amorphous In-Ga-Zn oxide (In:Ga:Zn = 2:3:1), O atom (bonded to 2 In, 1 Ga and 1 Zn; to 1 In, 1 Ga and 1 Zn without the defect; 3.08 Å from the defect) at an O vacancy holding one H (charge +1; as H on metal; the missing O was bonded to 1 In, 1 Ga and 2 Zn; nearest metals Zn at 1.9 Å, Zn at 2.0 Å, Ga at 2.1 Å, In at 2.4 Å and In at 3.3 Å); LAK on r2SCAN geometries (remark: such values missed their lab check; a learned potential made the glass; the sign means little, as η is near 1); C_Q (e²qQ/h) of ¹⁷O 3.26 MHz
amorphous In-Zn oxide (In:Zn = 5:1), O atom (bonded to 4 In; 3.41 Å from the defect) at interstitial H (charge -1; as a hydroxyl; nearest metals In at 2.6 Å, In at 2.8 Å, In at 2.8 Å, In at 2.8 Å and In at 2.8 Å); HSE06 on r2SCAN geometries (remark: such values missed their lab check; a learned potential made the glass; it may ionize in a larger cell; metals trap two of the electrons, and in HSE06 such forms are almost never as stable as charge +1; includes a lasting rearrangement of the glass); C_Q (e²qQ/h) of ¹⁷O 1.41 MHz
amorphous ternary oxide containing indium and zinc in a mole ratio of 1 to 5, O atom (bonded to 4 Zn; 2.84 Å from the defect) at an O vacancy holding one H (charge -1; as H on metal; the missing O was bonded to 4 Zn; nearest metals Zn at 1.7 Å, Zn at 1.8 Å, Zn at 1.9 Å, Zn at 2.1 Å and Zn at 3.2 Å); r2SCAN (remark: such values missed their lab check; a learned potential made the glass; it may ionize in a larger cell; metals trap two of the electrons, and in HSE06 such forms are almost never as stable as charge +1); C_Q (e²qQ/h) of ¹⁷O -3.12 MHz; asymmetry parameter η of the electric field gradient tensor 0.16
amorphous In-Ga oxide (In:Ga = 2:1), O atom (bonded to 3 In and 1 Ga; 2.96 Å from the defect) at interstitial H (charge +1; as a hydroxyl; nearest metals In at 2.5 Å, In at 2.6 Å, In at 2.8 Å, Ga at 2.9 Å and In at 3.0 Å); HSE06 on r2SCAN geometries (remark: such values missed their lab check; a learned potential made the glass; includes a lasting rearrangement of the glass); C_Q (e²qQ/h) of ¹⁷O -2.44 MHz
amorphous ternary oxide containing gallium and zinc in a mole ratio of 1 to 5, O atom (bonded to 3 Ga at 1.86 to 1.92 Å), sample 3, generated by quenching, no defect introduced; r2SCAN with semicore states (remark: such values missed their lab check; a learned potential made the glass); C_Q (e²qQ/h) of ¹⁷O 6.22 MHz
amorphous In-Ga-Zn oxide (In:Ga:Zn = 10:1:1), O atom (bonded to 3 In; 3.02 Å from the defect) at interstitial H (charge +1; as a hydroxyl; nearest metals Zn at 2.5 Å, In at 2.8 Å, In at 2.9 Å, In at 2.9 Å and In at 3.0 Å); r2SCAN (remark: such values missed their lab check; a learned potential made the glass); C_Q (e²qQ/h) of ¹⁷O 3.48 MHz; asymmetry parameter η of the electric field gradient tensor 0.38
amorphous ternary oxide containing indium and zinc in a mole ratio of 1 to 1, O atom (bonded to 2 In and 2 Zn; 3.32 Å from the defect) at an O vacancy (charge +2; the missing O was bonded to 4 In; nearest metals In at 1.7 Å, In at 2.5 Å, In at 2.7 Å, In at 2.7 Å and Zn at 3.5 Å); HSE06 on r2SCAN geometries (remark: such values missed their lab check; a learned potential made the glass; the structure isn't a minimum in HSE06); C_Q (e²qQ/h) of ¹⁷O -4.22 MHz
amorphous ternary oxide containing gallium and zinc in a mole ratio of 2 to 1, O atom (bonded to 2 Ga and 1 Zn at 1.84 to 2.10 Å) (the higher in coupling of 2 such), sample 6, generated by quenching, no defect introduced; r2SCAN with semicore states (remark: such values missed their lab check; a learned potential made the glass); C_Q (e²qQ/h) of ¹⁷O 4.41 MHz
amorphous ternary oxide containing gallium and zinc in a mole ratio of 1 to 1, O atom (bonded to 2 Ga and 1 Zn; 3.13 Å from the defect) at interstitial H (charge +1; as a hydroxyl; nearest metals Ga at 2.4 Å, Zn at 2.6 Å, Ga at 2.7 Å, Zn at 2.9 Å and Ga at 3.1 Å); LAK on r2SCAN geometries (remark: such values missed their lab check; a learned potential made the glass); C_Q (e²qQ/h) of ¹⁷O 4.56 MHz
am-Ga2O3, O atom (bonded to 3 Ga; 3.24 Å from the defect) at interstitial H (charge -1; as H on metal; nearest metals Ga at 1.6 Å, Ga at 2.5 Å, Ga at 3.0 Å, Ga at 3.2 Å and Ga at 3.3 Å); LAK on r2SCAN geometries (remark: such values missed their lab check; a learned potential made the glass; usually not the lowest form at this charge; includes a lasting rearrangement of the glass); C_Q (e²qQ/h) of ¹⁷O 4.96 MHz
amorphous In-Ga oxide (In:Ga = 1:2), O atom (bonded to 1 In and 2 Ga; 3.98 Å from the defect) at an O vacancy holding one H (charge -1; as H on metal; the missing O was bonded to 2 In and 2 Ga; nearest metals In at 1.8 Å, Ga at 2.0 Å, In at 2.1 Å, Ga at 2.5 Å and Ga at 3.7 Å); LAK on r2SCAN geometries (remark: such values missed their lab check; a learned potential made the glass; metals trap two of the electrons, and in HSE06 such forms are almost never as stable as charge +1); C_Q (e²qQ/h) of ¹⁷O 4.69 MHz
amorphous InGaZnO4, O atom (bonded to 1 Ga and 3 Zn; 3.83 Å from the defect) at an O vacancy holding one H (charge -1; as H on metal; the missing O was bonded to 2 In, 1 Ga and 1 Zn; nearest metals In at 1.8 Å, Zn at 1.9 Å, Ga at 2.3 Å, In at 2.6 Å and Zn at 3.0 Å); HSE06 on r2SCAN geometries (remark: such values missed their lab check; a learned potential made the glass; it may ionize in a larger cell; metals trap two of the electrons, and in HSE06 such forms are almost never as stable as charge +1); C_Q (e²qQ/h) of ¹⁷O 5.13 MHz
amorphous InGaZnO_x (In/Ga/Zn molar ratio 5/1/6), O atom (bonded to 3 In and 1 Ga; 2.99 Å from the defect) at interstitial H (charge -1; as a hydroxyl; nearest metals Zn at 2.6 Å, In at 2.7 Å, Ga at 2.8 Å, In at 2.9 Å and In at 2.9 Å); LAK on r2SCAN geometries (remark: such values missed their lab check; a learned potential made the glass; it may ionize in a larger cell; metals trap two of the electrons, and in HSE06 such forms are almost never as stable as charge +1); C_Q (e²qQ/h) of ¹⁷O -1.64 MHz
amorphous InGaZnO_x (In/Ga/Zn molar ratio 1/4/1), O atom (bonded to 1 In and 2 Ga at 1.85 to 2.14 Å), sample 7, generated by quenching, no defect introduced; LAK on r2SCAN geometries (remark: such values missed their lab check; a learned potential made the glass); C_Q (e²qQ/h) of ¹⁷O 4.93 MHz
amorphous ternary oxide containing indium and zinc in a mole ratio of 1 to 3, O atom (bonded to 1 In and 3 Zn; 3.60 Å from the defect) at an O vacancy holding one H (charge -1; as H on metal; the missing O was bonded to 1 In and 3 Zn; nearest metals In at 1.7 Å, Zn at 1.9 Å, Zn at 2.0 Å, Zn at 2.2 Å and Zn at 3.1 Å); LAK on r2SCAN geometries (remark: such values missed their lab check; a learned potential made the glass; it may ionize in a larger cell; metals trap two of the electrons, and in HSE06 such forms are almost never as stable as charge +1); C_Q (e²qQ/h) of ¹⁷O 4.23 MHz
amorphous In-Zn oxide (In:Zn = 2:1), O atom (bonded to 3 In and 1 Zn; 2.81 Å from the defect) at interstitial H (charge -1; as H on metal; nearest metals In at 1.9 Å, In at 2.0 Å, Zn at 2.9 Å, In at 3.1 Å and In at 3.1 Å); r2SCAN (remark: such values missed their lab check; a learned potential made the glass; usually not the lowest form at this charge); C_Q (e²qQ/h) of ¹⁷O -2.02 MHz; asymmetry parameter η of the electric field gradient tensor 0.61